GeSi₂Zr (space group I4/mmm) by DFT-LDA → volume 16 A^3/atom
Cu2Te2S (space group C2/m), +1.5% biaxial strain in the (001) plane by r2SCAN meta-GGA → longest center-to-vertex distance in the S coordination polyhedron 2.518 Å, strain perpendicular to the (001) plane -2.087 %
AgInTe₂ (space group C2) by r2SCAN meta-GGA → highest zone-center phonon frequency of the computed cell 173.4 1/cm
MoS₃Se₅W₃ (space group P3m1), (0001)-plane biaxial strain: -2% by HISS → theoretical Eg^dir 1.641 eV